Simulation summary

Formula, Space group, System, Functional, Remark, Result
ordered inverse spinel Zn2SnO4, "P4122, no. 91", point defect P_i, HSE06 hybrid DFT, this charge state isn't settled, "nearest-neighbour distance dNN of P (neighbour: O), charge +5 1.54 Å; nearest-neighbour distance dNN of P (neighbour: O), charge +3 1.58 Å; nearest-neighbour distance dNN of P (neighbour: O), charge +1 1.58 Å"
rhombohedral BaTiO3, "R3m, no. 160", point defect P_i, r2SCAN meta-GGA, this charge state isn't settled, "nearest-neighbour distance dNN of P (neighbour: O), charge +5 1.52 Å; nearest-neighbour distance dNN of P (neighbour: O), charge +3 1.54 Å; nearest-neighbour distance dNN of P (neighbour: O), charge +2 1.56 Å; nearest-neighbour distance dNN of P (neighbour: O), charge -1 1.59 Å"